DFT results

Within r²SCAN, AgMgInSe3 (space group Cm) is found to have an average electron effective mass of 0.13 mₑ.

orthorhombic Sr2BaS3 (space group Immm, #71) was studied in GGA-PBEsol (remark: doubtful), where its average electron effective mass equals 0.41 mₑ.

Within WC, Rb3LuCl6 (space group R-3) is found to have an average electron effective mass of 0.46 mₑ.

monoclinic HgAg2SiSeTe3 (space group Cm, #8) was studied in HSE06, where its average electron effective mass equals 0.11 mₑ.

Within HSE06, rhombohedral GaAl6Sb3As4 (space group R3m, #160) is found to have an average electron effective mass of 0.11 mₑ.

Within r²SCAN, triclinic PdSn2TeS4Se (space group P1, #1) (remark: doubtful) is found to have an average electron effective mass of 0.74 mₑ.

Within r²SCAN, monoclinic Nb2ScYO8 (space group P2, #3) (remark: doubtful) is found to have an average electron effective mass of 2.21 mₑ.

orthorhombic AlCuSTe (space group I2_12_12_1, #24) was studied in LDA, where its average electron effective mass equals 0.19 mₑ.

Within GGA-PBEsol, cubic IrSrKH6 (space group F-43m, #216) is found to have an average electron effective mass of 0.59 mₑ.

Within GGA-PBEsol, trigonal InCaNaF6 (space group P3, #143) is found to have an average electron effective mass of 0.56 mₑ.

SrGa2O4 (space group P21/m) was studied in AM05, where its average electron effective mass equals 0.32 mₑ.

triclinic Cd2Zn2SeS3 (space group P1, #1) was studied in OFR2, where its average electron effective mass equals 0.13 mₑ.